Simulation summary

Q: What does rev-vdW-DF2 give for a sheet of PtSSe in Pm (2 layers)?
A: The conduction band minimum below the vacuum level is 4.71 eV.

Task: estimate the LAK result for the (100) surface of Ge in P43212 (14.8 Å film, hydrogen-capped).
Answer: conduction band minimum below the vacuum level 3.56 eV

Task: estimate the r2SCAN result for the (100) surface of tetragonal LiAgSO4 in I-4 (10.1 Å film).
Answer: conduction band minimum below the vacuum level 3.58 eV

Task: estimate the HSE06 result for the (100) surface of tetragonal Mg2Zn3Te5 in I-4m2 (6.6 Å film).
Answer: conduction band minimum below the vacuum level 3.36 eV

Task: estimate the r2SCAN+rVV10 result for the (110) surface of monoclinic Sc2CrF8 in C2/m (15.3 Å film).
Answer: conduction band minimum below the vacuum level 4.30 eV

Q: What does r2SCAN+D3(BJ) give for the (11-20) surface of FrKCl2 in R-3m (7.0 Å film)?
A: The conduction band minimum below the vacuum level is 1.11 eV.

Q: What does PBEsol give for the (010) surface of monoclinic scandium sesquitelluride in C2/c (6.1 Å film)?
A: The conduction band minimum below the vacuum level is 4.00 eV.

Q: What does r2SCAN+D3(BJ)-ATM give for the (110) surface of BaZrF6 in Cmme (12.6 Å film)?
A: The conduction band minimum below the vacuum level is 1.89 eV.

Q: What does PBEsol give for the (11-20) surface of trigonal neodymium oxysulphide in P-3m1 (3.9 Å film)?
A: The conduction band minimum below the vacuum level is 3.20 eV.

Q: What does HSE12s give for the (10-10) surface of trigonal thallous nitrite in P3121 (15.9 Å film) (remark: doubtful: the cells may differ in a second way, such as a distortion that only some of them made, so their differences needn't come from the stated change)?
A: The conduction band minimum below the vacuum level is 2.74 eV.

Task: estimate the HSE06 result for the (110) surface of cubic thallium hexafluorogermanate in Fm-3m (12.0 Å film).
Answer: conduction band minimum below the vacuum level 2.58 eV

Q: What does HSE06 give for a (001)-cut slab of CuBiO3 (about 13 Å thick (on the ordered crystal's own axes), with As for the outermost Bi)?
A: The conduction band minimum below the vacuum level is 5.51 eV.

Q: What does r2SCAN give for the (010) surface of K2S2O5 in P21/m (12.3 Å film)?
A: The conduction band minimum below the vacuum level is 2.25 eV.

Q: What does LDA give for the (110) surface of tetragonal Mg5ZnO6 in P-4m2 (11.9 Å film)?
A: The conduction band minimum below the vacuum level is 3.25 eV.

Task: estimate the r2SCAN+D3(BJ) result for the (100) surface of orthorhombic CuAsSe2 in Pna21 (11.4 Å film).
Answer: conduction band minimum below the vacuum level 4.43 eV

Task: estimate the PBEsol result for the (110) surface of ThNiPb in F-43m (9.3 Å film).
Answer: conduction band minimum below the vacuum level 3.40 eV

Task: estimate the LDA result for the (100) surface of orthorhombic TlHgCl3 in Pnma (9.1 Å film).
Answer: conduction band minimum below the vacuum level 4.25 eV

Q: What does HSE06 give for Br substituting for I in a sheet of ZrS2I2 (1 in 12)?
A: The conduction band minimum below the vacuum level is 4.35 eV.

Task: estimate the LAK result for the (100) surface of orthorhombic Sr2HfTe4 in Pbam (8.2 Å film).
Answer: conduction band minimum below the vacuum level 3.51 eV

Q: What does HISS give for the (100) surface of tetragonal Ba2UCuO6 in I4/m (5.7 Å film)?
A: The conduction band minimum below the vacuum level is 2.36 eV.

Task: estimate the PBEsol+U result for the (11-20) surface of trigonal UBi2O6 in P-3m1 (7.7 Å film).
Answer: conduction band minimum below the vacuum level 3.21 eV

Task: estimate the r2SCAN result for the (010) surface of monoclinic Ga5AlN3Sb3 in Cm (5.6 Å film).
Answer: conduction band minimum below the vacuum level 4.20 eV

Q: What does rMS-RPBEl give for the (001) surface of CuPdBiSe3 in P212121 (13.3 Å film)?
A: The conduction band minimum below the vacuum level is 4.15 eV.

Q: What does HSE06+D3 give for a two-dimensional structure of trigonal ZrP2O6F2 in P-3m1 (2 layers)?
A: The conduction band minimum below the vacuum level is 3.10 eV.